Computed values

CaLuSi2 in Amm2 | DFT-r2SCAN | DOS near EF (about ±0.2 eV) 0.479 states/eV per atom | mean magnitude of the group velocity on the Fermi surface 4.276 10⁵ m/s | G_VRH 56.98 GPa | Hill Young's modulus EH 137.0 GPa | Poisson's ratio (Voigt–Reuss–Hill average) 0.202 | polycrystalline longitudinal sound velocity 5.399 km/s
Sr2Ti2As2OF2 in I4/mmm, keeping the Sr2Ti2Sb2OF2 lattice | DFT (LDA) | DOS near EF (about ±0.2 eV) 0.435 states/eV per atom